Ca3MgTe4(010) surface in Cmmm was studied in r²SCAN+rVV10, where its γ_surf equals 0.44 J/m^2.

Within r²SCAN, the (100) surface of Sc4Ni2In5 in P2/m (no spin) is found to have a γ_surf of 1.10 J/m^2.

Within r²SCAN, AcFe4Al8 in I4/mmm is found to have a calculated band gap of 0.00 eV.

Sc3AuO in Imma (temperature: 300) was studied in r²SCAN+rVV10, where its four-phonon scattering fraction for heat-carrying modes at 300 K from the Boltzmann transport equation with r2SCAN equals 6.5 % and its phonon mean free path at 50% cumulative lattice thermal conductivity at 300 K (BTE, r2SCAN) equals 25.9 nm.

Within r²SCAN+rVV10, Ba2Ag2Te3 in C2/m is found to have an enthalpy of formation of -1.23 eV/atom.

TlPdF6 in P-1 was studied in HSE, where its calculated min. direct gap equals 2.36 eV.

Na5Tm4Si4O16F in I-4 was studied in the Bethe-Salpeter equation (on r²SCAN's bands), where its Bethe-Salpeter binding energy E_b of the first singlet exciton equals 0.798 eV, its oscillator strength of the first bright exciton along its strongest polarization direction equals 0.66 per nm³, its total oscillator strength f_tot of the first bright exciton equals 0.22 per nm³, its energy spacing from the lowest singlet exciton (S_1) to the first nondark one equals 56 meV and its splitting between the lowest singlet and the lowest bright exciton equals 56 meV.

Within r²SCAN, AlB2-type ScB2 in P6/mmm is found to have a transparency bandwidth above the lowest plasmon energy of 0.00 eV, a bandwidth of hyperbolic dispersion of 0.00 eV, a CIE 1976 lightness (L*) of 69, an a* of -4, a b* of -4.1 and a minimum plasma frequency over polarization directions of 5.32 eV.

Na2PtC2 in P-3m1 was studied in phonons at Γ and the response to a field (r²SCAN+rVV10), where its zero-frequency dielectric constant ε(0) given to AMSET equals 13.0 and its effective polar optical phonon energy ħω_po equals 28 meV.

ilmenite-type ZnGeO3 was studied in a photodiode's simulation (drift-diffusion, with HSE06's gap and AMSET on r²SCAN's bands) (remark: for evenly absorbed light, since the calculation absorbs none), where its photodiode f_3dB equals 9.13 GHz and its saturation photocurrent per unit area equals 5541.1 A/cm².

elpasolite Cs2LiTmCl6 was studied in r²SCAN (remark: 4f moments left out), where its net magnetization equals 0.00 Bohr magnetons per atom.

ZrAuIn in F-43m was studied in r²SCAN, where its enthalpy of formation equals -0.62 eV/atom.